DFT results

* Ge2C3 (R3m): optPBE-vdW heat of formation 0.7 eV per atom